Q: What does hybrid DFT (HSE06) give for a F$_\text{i}$-In$_\text{Hf}$ pair in baddeleyite-type HfO$_2$ (remark: In_Hf–F_i(0) can rearrange into a lower defect; the host may rearrange around In_Hf–F_i(0); In_Hf–F_i can rearrange into a lower defect; the host may rearrange around In_Hf(+1); F_i(+1) can rearrange into a lower defect; F_i can rearrange into a lower defect)?
A: The E$_{bind}$ (> 0 is attractive) for Fermi level at the host's own trapped hole's level is 1.10 eV.

Q: What does hybrid DFT (HSE06) give for Fe on Ga's site next to S on O's site in β-Ga2O3 in C2/m?
A: The E$_{bind}$ (> 0 is attractive) for E$_F$ at midgap is 0.00 eV, the E$_{bind}$ (> 0 is attractive) for E$_F$ at the CBM is 0.18 eV and the E$_{bind}$ (> 0 is attractive) for neutral defects is 0.00 eV.

Q: What does hybrid DFT (HSE06) give for a Ga$_\text{Si}$-Cl$_\text{C}$ pair in 4H-SiC?
A: The E$_{bind}$ (> 0 is attractive) for Cl$_\text{C}^{3+}$ + Ga$_\text{Si}^{-}$ → (Cl$_\text{C}$-Ga$_\text{Si}$)$^{2+}$ is 2.09 eV, the E$_{bind}$ (> 0 is attractive) for Cl$_\text{C}^{2+}$ + Ga$_\text{Si}^{-}$ → (Cl$_\text{C}$-Ga$_\text{Si}$)$^{+}$ is 1.69 eV, the E$_{bind}$ (> 0 is attractive) for Cl$_\text{C}^{+}$ + Ga$_\text{Si}^{-}$ → (Cl$_\text{C}$-Ga$_\text{Si}$)$^{0}$ is 1.37 eV, the E$_{bind}$ (> 0 is attractive) for Cl$_\text{C}^{0}$ + Ga$_\text{Si}^{-}$ → (Cl$_\text{C}$-Ga$_\text{Si}$)$^{-}$ is 0.89 eV and the E$_{bind}$ (> 0 is attractive) for Cl$_\text{C}^{-}$ + Ga$_\text{Si}^{-}$ → (Cl$_\text{C}$-Ga$_\text{Si}$)$^{2-}$ is 0.60 eV.

Task: estimate the PBE0 result for a Si$_\text{Hf}$-Si$_\text{Hf}$ pair in HfSiO$_4$ in I4$_1$/amd, tetragonal (remark: Si_Hf–Si_Hf(+4) may not be converged; the host may rearrange around Si_Hf(+2)).
Answer: E$_{bind}$ (> 0 is attractive) for Si$_\text{Hf}^{2+}$ + Si$_\text{Hf}^{2+}$ → (Si$_\text{Hf}$-Si$_\text{Hf}$)$^{4+}$ 1.31 eV

Q: What does hybrid DFT (HSE06) give for a H$_\text{i}$-N$_\text{C}$ pair in cubic diamond (C)?
A: The E$_{bind}$ (> 0 is attractive) for N$_\text{C}^{+}$ + H$_\text{i}^{0}$ → (N$_\text{C}$-H$_\text{i}$)$^{+}$ is 1.32 eV and the E$_{bind}$ (> 0 is attractive) for N$_\text{C}^{0}$ + H$_\text{i}^{0}$ → (N$_\text{C}$-H$_\text{i}$)$^{0}$ is 3.94 eV.

Q: What does hybrid DFT (HSE06) give for a Ti$_\text{Si}$-Mg$_\text{Si}$ pair in beta-Si$_3$N$_4$ (remark: the host may rearrange around Mg_Si–Ti_Si(+1))?
A: The E$_{bind}$ (> 0 is attractive) for Mg$_\text{Si}^{0}$ + Ti$_\text{Si}^{0}$ + h⁺ → (Mg$_\text{Si}$-Ti$_\text{Si}$)$^{+}$ is 0.79 eV.

Task: estimate the PBE0 result for a N$_\text{O}$-F$_\text{O}$ pair in theta-Al$_2$O$_3$ in C2/m, monoclinic.
Answer: E$_{bind}$ (> 0 is attractive) for F$_\text{O}^{+}$ + N$_\text{O}^{+}$ → (F$_\text{O}$-N$_\text{O}$)$^{2+}$ -0.48 eV, E$_{bind}$ (> 0 is attractive) for F$_\text{O}^{+}$ + N$_\text{O}^{0}$ → (F$_\text{O}$-N$_\text{O}$)$^{+}$ 0.06 eV, E$_{bind}$ (> 0 is attractive) for F$_\text{O}^{+}$ + N$_\text{O}^{-}$ → (F$_\text{O}$-N$_\text{O}$)$^{0}$ 0.88 eV and E$_{bind}$ (> 0 is attractive) for F$_\text{O}^{-}$ + N$_\text{O}^{-}$ → (F$_\text{O}$-N$_\text{O}$)$^{2-}$ 0.11 eV

Task: estimate the hybrid DFT (HSE06) result for a F$_\text{i}$-Si$_\text{Ga}$ pair in InGaZnO$_4$ in P2/m, monoclinic (ordered arrangement of the alloy atoms) (remark: Si_Ga–F_i(0) can rearrange into a lower defect; Si_Ga–F_i can rearrange into a lower defect; F_i can rearrange into a lower defect).
Answer: E$_{bind}$ (> 0 is attractive) for Si$_\text{Ga}^{+}$ + F$_\text{i}^{-}$ → (Si$_\text{Ga}$-F$_\text{i}$)$^{0}$ 0.36 eV

Q: What does hybrid DFT (HSE06) give for a Na$_\text{i}$-Hf$_\text{Si}$ pair in α-quartz SiO$_2$ in P3$_2$21, trigonal (remark: the host may rearrange around Hf_Si–Na_i(-1); the host may rearrange around Na_i(-1))?
A: The E$_{bind}$ (> 0 is attractive) for E$_F$ at the CBM is 1.12 eV.

Q: What does hybrid DFT (HSE06) give for a Si$_\text{Zn}$-Li$_\text{Zn}$ pair in zincite (ZnO) (remark: Li_Zn probably holds its hole too weakly here)?
A: The E$_{bind}$ (> 0 is attractive) for Li$_\text{Zn}^{-}$ + Si$_\text{Zn}^{2+}$ → (Li$_\text{Zn}$-Si$_\text{Zn}$)$^{+}$ is 1.10 eV.

Q: What does hybrid DFT (HSE06) give for a P$_\text{Si}$-C$_\text{Si}$ pair in diamond cubic Si?
A: The E$_{bind}$ (> 0 is attractive) for E$_F$ at the VBM is -0.70 eV, the E$_{bind}$ (> 0 is attractive) for E$_F$ at midgap is -0.70 eV, the E$_{bind}$ (> 0 is attractive) for E$_F$ at the CBM is 0.10 eV and the E$_{bind}$ (> 0 is attractive) for neutral defects is -0.18 eV.

Task: estimate the PBE0 result for Ge on Zr's site next to Ta on Zr's site in monoclinic ZrO2 in P21/c.
Answer: E$_{bind}$ (> 0 is attractive) for Ge$_\text{Zr}^{+}$ + Ta$_\text{Zr}^{+}$ → (Ge$_\text{Zr}$-Ta$_\text{Zr}$)$^{2+}$ -0.07 eV, E$_{bind}$ (> 0 is attractive) for Ge$_\text{Zr}^{0}$ + Ta$_\text{Zr}^{+}$ → (Ge$_\text{Zr}$-Ta$_\text{Zr}$)$^{+}$ 0.20 eV and E$_{bind}$ (> 0 is attractive) for Ge$_\text{Zr}^{2-}$ + Ta$_\text{Zr}^{+}$ → (Ge$_\text{Zr}$-Ta$_\text{Zr}$)$^{-}$ 0.46 eV

Q: What does hybrid DFT (HSE06) give for an Y$_\text{Zr}$-La$_\text{Zr}$ pair in ordered Hf$_{0.5}$Zr$_{0.5}$O$_2$ in Pc, monoclinic (ordered arrangement of the alloy atoms)?
A: The E$_{bind}$ (> 0 is attractive) for La$_\text{Zr}^{0}$ + Y$_\text{Zr}^{0}$ → (La$_\text{Zr}$-Y$_\text{Zr}$)$^{0}$ is 0.66 eV and the E$_{bind}$ (> 0 is attractive) for La$_\text{Zr}^{-}$ + Y$_\text{Zr}^{-}$ → (La$_\text{Zr}$-Y$_\text{Zr}$)$^{2-}$ is -0.15 eV.

Q: What does PBE0 give for Ga on Al's site next to a vacancy of Al in wurtzite AlN in P63mc (remark: Ga_Al–v_Al can rearrange into a lower defect; v_Al can rearrange into a lower defect)?
A: The E$_{bind}$ (> 0 is attractive) for Ga$_\text{Al}^{0}$ + V$_\text{Al}^{+}$ → (Ga$_\text{Al}$-V$_\text{Al}$)$^{+}$ is 0.01 eV, the E$_{bind}$ (> 0 is attractive) for Ga$_\text{Al}^{0}$ + V$_\text{Al}^{0}$ → (Ga$_\text{Al}$-V$_\text{Al}$)$^{0}$ is 0.01 eV, the E$_{bind}$ (> 0 is attractive) for Ga$_\text{Al}^{0}$ + V$_\text{Al}^{-}$ → (Ga$_\text{Al}$-V$_\text{Al}$)$^{-}$ is 0.04 eV, the E$_{bind}$ (> 0 is attractive) for Ga$_\text{Al}^{0}$ + V$_\text{Al}^{2-}$ → (Ga$_\text{Al}$-V$_\text{Al}$)$^{2-}$ is 0.02 eV and the E$_{bind}$ (> 0 is attractive) for Ga$_\text{Al}^{0}$ + V$_\text{Al}^{3-}$ → (Ga$_\text{Al}$-V$_\text{Al}$)$^{3-}$ is 0.00 eV.